Compound; Symmetry; Case; Functional; Result
Ti₃PbB; Pm3̄m; constrained to the Ti₃GaB lattice; PBEsol; "electronic density of states near the Fermi level (within about 0.2 eV) 0.683 states/eV per atom; maximum spin magnetic moment on a single atom 0.000 μB"
VMoSi; Ima2; constrained to the TiMoSi lattice; AM05; electronic density of states near the Fermi level (within about 0.2 eV) 1.060 states/eV per atom
Ba2Au; P-3m1; -; HSE06; "electronic density of states near the Fermi level (within about 0.2 eV) 0.693 states/eV per atom; avg. Fermi velocity v_F 4.917 10⁵ m/s; Voigt–Reuss–Hill shear modulus 5.57 GPa; VRH-averaged elastic modulus E 14.37 GPa; elastic stiffness constant C11 25.40 GPa; elastic stiffness constant C12 8.37 GPa"
Al2SbAs; P4/mmm; +2.4% uniaxial strain along [110], other dimensions held; LDA; "electronic density of states near the Fermi level (within about 0.2 eV) 0.527 states/eV per atom; avg. Fermi velocity v_F 6.198 10⁵ m/s"
VW; Fd3̄m; (111) plane strained biaxially by +0.75%; MS-PBEl; "electronic density of states near the Fermi level (within about 0.2 eV) 0.910 states/eV per atom; avg. Fermi velocity v_F 5.077 10⁵ m/s"
BaMgAlSn₂; I4̄m2; [001]–[100] shear strain: +2.25%; r2SCAN; "electronic density of states near the Fermi level (within about 0.2 eV) 0.385 states/eV per atom; strain energy per atom 0.769 meV per atom; shear stress 0.385 GPa"
orthorhombic PtSi; Pnma; -; LDA; electronic density of states near the Fermi level (within about 0.2 eV) 0.232 states/eV per atom
Nb₅Ni; Cmmm; pressure: 10 GPa; PBEsol; electronic density of states near the Fermi level (within about 0.2 eV) 0.932 states/eV per atom
BP; P6₃/mmc; -; HSE03; "electronic density of states near the Fermi level (within about 0.2 eV) 0.212 states/eV per atom; avg. Fermi velocity v_F 12.10 10⁵ m/s"
SrRuP; P4/nmm; -; GAM; electronic density of states near the Fermi level (within about 0.2 eV) 0.518 states/eV per atom
SnGe; Imm2; -; r2SCAN; electronic density of states near the Fermi level (within about 0.2 eV) 0.016 states/eV per atom
InTi₅; P6̄m2; pressure: 10 GPa; LDA; electronic density of states near the Fermi level (within about 0.2 eV) 0.962 states/eV per atom
TiPS; P4/nmm; constrained to the ZrPS lattice; LDA (VWN); electronic density of states near the Fermi level (within about 0.2 eV) 0.522 states/eV per atom
ZrTiHfN3; Imm2; on the lattice of ZrTiNbN3; AM05; electronic density of states near the Fermi level (within about 0.2 eV) 0.363 states/eV per atom
B19 MoIr; -; (001) plane strained biaxially by -1%; HSEsol+SOC; "electronic density of states near the Fermi level (within about 0.2 eV) 0.537 states/eV per atom; avg. Fermi velocity v_F 6.280 10⁵ m/s; strain energy per atom 7.111 meV per atom; average in-plane stress (tensile positive) -7.897 GPa"
Ga; Cmcm; -; HSE06; "electronic density of states near the Fermi level (within about 0.2 eV) 0.322 states/eV per atom; avg. Fermi velocity v_F 14.96 10⁵ m/s"